DFT results

When electrons in LaAgSb2 in P4/nmm is calculated with r2SCAN + spin-orbit coupling (remark: The undoped crystal's own electrons and holes change the coefficient by 10 μV/K or more up to 10²¹ per cm³ at 300 K, up to 10²¹ at 600 K and up to 10²¹ at 900 K, and the second set's often at heavier doping and lower temperature too. Those values, of which some even have their sign reversed, hang on the overlap, and on giving electrons and holes the same relaxation time. r2SCAN can close a real gap), the Seebeck coefficient at 300 K and a carrier concentration of 1e+18 cm⁻³ is -18 μV/K, the Seebeck coefficient at 300 K and a carrier concentration of 1e+19 cm⁻³ is -18 μV/K, the Seebeck coefficient at 300 K and a carrier concentration of 1e+20 cm⁻³ is -15 μV/K and the Seebeck coefficient at 300 K and a carrier concentration of 1e+21 cm⁻³ is 1 μV/K.